Calculations on Fe3PtNi8 in Pmmm (+3% biaxial (001) strain at constant perpendicular cell length) with DFT (PBEsol) yield a magnetic moment per atom of 1.2 Bohr magnetons per atom.
Calculations on RuCoNi in P3m1 (+2% equibiaxial strain in (0001)) with DFT (PBEsol) (remark: doubtful) yield a magnetic moment per atom of 0.6 Bohr magnetons per atom.
Calculations on MnSe in I-4m2 (+2% biaxial strain in the (110) plane, other dimensions held) with SCAN yield a magnetic moment per atom of 0.0 Bohr magnetons per atom.
With DFT (PBE), we obtain for SrPbCrNbO6 in F-43m (-2.25% equibiaxial strain in (001)) a magnetic moment per atom of 0.3 Bohr magnetons per atom.
With DFT (PBEsol), we obtain for Mn2ZrPbO6 in R3 (at the lattice parameters of Mn2ZrSnO6) a magnetic moment per atom of 0.2 Bohr magnetons per atom.
Calculations on NiAs-type CrSb (external pressure of 2.5 GPa) with DFT-LDA yield a magnetic moment per atom of 1.1 Bohr magnetons per atom.
With DFT (PBEsol), we obtain for Fe2PtPd in Pmmm (at the lattice parameters of Fe2PtNi) a magnetic moment per atom of 1.5 Bohr magnetons per atom.
As measured, unstrained Fe5B2P (tetragonal, I4/mcm) has a saturation moment per atom of 1.08 μB (extrapolated to 0 K). With DFT (PBEsol), we obtain for Fe5B2P in I4/mcm (+3% biaxial strain in the (001) plane) a magnetic moment per atom of 1.0 Bohr magnetons per atom.
Calculations on RuV3O8 in Cmmm (ε_[001] = -1%, uniaxial) with DFT (PBEsol) yield a magnetic moment per atom of 0.1 Bohr magnetons per atom.
With HSEsol, we obtain for CdV2Se4 in Fd-3m a magnetic moment per atom of 0.6 Bohr magnetons per atom.
Experiment gives unstrained Mn3Ga (tetragonal D0_22, I4/mmm) a saturation moment per atom of 0.25 μB (approximate value). Calculations on Mn3Ga in P2_1/m (+1% biaxial (010) strain at constant perpendicular cell length) with DFT (PBE) (remark: doubtful: the run may have ended in a false, metastable or unconverged electronic or spin state) yield a magnetic moment per atom of 0.0 Bohr magnetons per atom.
With DFT (PBE), we obtain for Cr4Ta4Si7 in I4/mmm a magnetic moment per atom of 0.0 Bohr magnetons per atom.
Calculations on Mo3CrB3 in Cmcm with DFT (PBE) yield a magnetic moment per atom of 0.0 Bohr magnetons per atom.
Calculations on MnSnS3 in R3m with vdW-DF-C09 yield a magnetic moment per atom of 0.6 Bohr magnetons per atom.
With r2SCAN meta-GGA, we obtain for MnCo7 in Cmm2 (uniaxial [100] strain of +3%, laterally clamped) a magnetic moment per atom of 2.0 Bohr magnetons per atom.
Calculations on Li7Co3Mn2O12 in C2/m with PBE+U yield a magnetic moment per atom of 0.2 Bohr magnetons per atom.